## C dangling bond back-bonded to three Si atoms near the interface of SiO2 on the polar faces of 4H-SiC (model 2), 1.0 Å into the 4H-SiC from its (000-1) carbon-face interface with SiO2 (interface 2)
HISS results
remark: one site in one model; the same calculation in HSE06 failed its lab check
effective Hubbard correlation energy U of the defect at charge 0: 2.23 eV

## peroxide defect formed by hole self-trapping (charge state +2) in amorphous In-Ga-Zn-O (In:Ga:Zn = 5:1:3), within a few Å of an O site at the valence band maximum, originally coordinated to three Zn (1.90, 1.94, 1.95 Å) and one In (2.64 Å)
HSE06 results
remark: a learned potential made the glass; not checked against measurements, and a related check on crystals missed; a single hole may be bound too weakly; one site in one model
effective correlation energy U: -0.42 eV